Simulation summary

Formula & Symmetry & Method & Result \\
\hline
Co3Zn5 & Fmmm & r2SCAN & average volume of cobalt atoms by Bader partitioning 12.6 Å3; average volume of zinc atoms by Bader partitioning 12.2 Å3 \\
C15H22AlNO & P-1 & r2SCAN+rVV10 & average volume of nitrogen atoms by Bader partitioning 15.5 Å3; average volume of hydrogen atoms by Bader partitioning 6.8 Å3; average volume of aluminum atoms by Bader partitioning 4.6 Å3; average volume of carbon atoms by Bader partitioning 11.2 Å3; average volume of oxygen atoms by Bader partitioning 12.6 Å3 \\
C8H8Br2CdN2S2 & P-1 & r2SCAN+rVV10 & average volume of nitrogen atoms by Bader partitioning 14.0 Å3; average volume of hydrogen atoms by Bader partitioning 6.6 Å3; average volume of cadmium atoms by Bader partitioning 16.9 Å3; average volume of carbon atoms by Bader partitioning 9.7 Å3; average volume of sulfur atoms by Bader partitioning 24.1 Å3; average volume of bromine atoms by Bader partitioning 37.3 Å3 \\
C8H12Cd2O11 & P-1 & r2SCAN+rVV10 & average volume of cadmium atoms by Bader partitioning 14.5 Å3; average volume of hydrogen atoms by Bader partitioning 3.7 Å3; average volume of carbon atoms by Bader partitioning 6.0 Å3; average volume of oxygen atoms by Bader partitioning 15.9 Å3 \\
CaYRh4Ge4 & P4/mmm & r2SCAN & average volume of calcium atoms by Bader partitioning 13.4 Å3; average volume of yttrium atoms by Bader partitioning 15.5 Å3; average volume of rhodium atoms by Bader partitioning 19.2 Å3; average volume of germanium atoms by Bader partitioning 17.6 Å3 \\
Na3Sc2InO6 & C2/m & r2SCAN & average volume of sodium atoms by Bader partitioning 7.9 Å3; average volume of scandium atoms by Bader partitioning 8.4 Å3; average volume of indium atoms by Bader partitioning 11.9 Å3; average volume of oxygen atoms by Bader partitioning 15.1 Å3 \\
CrRh2Te4 & C2/m & r2SCAN & average volume of chromium atoms by Bader partitioning 12.4 Å3; average volume of rhodium atoms by Bader partitioning 17.8 Å3; average volume of tellurium atoms by Bader partitioning 28.8 Å3 \\
Ti3Cu3O & Fd-3m & r2SCAN & average volume of titanium atoms by Bader partitioning 10.9 Å3; average volume of copper atoms by Bader partitioning 14.9 Å3; average volume of oxygen atoms by Bader partitioning 9.7 Å3 \\
BaPt2Si2 & Fddd & r2SCAN & average volume of barium atoms by Bader partitioning 26.7 Å3; average volume of platinum atoms by Bader partitioning 27.8 Å3; average volume of silicon atoms by Bader partitioning 13.6 Å3 \\
HfZr2Ge2 & P4/mbm & r2SCAN & average volume of hafnium atoms by Bader partitioning 18.9 Å3; average volume of zirconium atoms by Bader partitioning 16.0 Å3; average volume of germanium atoms by Bader partitioning 22.7 Å3 \\
ScNi6Si6 & P6/mmm & r2SCAN & average volume of scandium atoms by Bader partitioning 10.0 Å3; average volume of nickel atoms by Bader partitioning 11.4 Å3; average volume of silicon atoms by Bader partitioning 13.0 Å3 \\
C18H12CuS12 & P-1 & r2SCAN+rVV10 & average volume of copper atoms by Bader partitioning 13.8 Å3; average volume of carbon atoms by Bader partitioning 9.3 Å3; average volume of hydrogen atoms by Bader partitioning 6.0 Å3; average volume of sulfur atoms by Bader partitioning 23.5 Å3 \\
WRh2Ir & Ama2 & r2SCAN & average volume of tungsten atoms by Bader partitioning 12.7 Å3; average volume of rhodium atoms by Bader partitioning 14.1 Å3; average volume of iridium atoms by Bader partitioning 15.9 Å3 \\
monoclinic sodium hexafluoroscandate & - & r2SCAN & average volume of sodium atoms by Bader partitioning 8.2 Å3; average volume of scandium atoms by Bader partitioning 8.0 Å3; average volume of fluorine atoms by Bader partitioning 16.0 Å3 \\
Sc2O2Se & P-3m1 & r2SCAN & average volume of scandium atoms by Bader partitioning 9.2 Å3; average volume of oxygen atoms by Bader partitioning 13.2 Å3; average volume of selenium atoms by Bader partitioning 26.8 Å3 \\
CuGa2Se3Cl & Cm & r2SCAN+rVV10 & average volume of copper atoms by Bader partitioning 15.1 Å3; average volume of gallium atoms by Bader partitioning 14.2 Å3; average volume of selenium atoms by Bader partitioning 30.5 Å3; average volume of chlorine atoms by Bader partitioning 29.9 Å3 \\